Simulation summary

C₃GaZr₄ (space group No. 194), neutral vacant Zr site (3-fold site), 48-atom cell, from the pure elements; HSE06 (remark: doubtful: it includes the strain energy of another functional's geometry); formation enthalpy 6.1 eV
LaSn₆Ta₆ (space group No. 191), neutral vacant Ta site, 26-atom cell, from the pure elements; HSE06 (remark: doubtful: it includes the strain energy of another functional's geometry); formation enthalpy 2.5 eV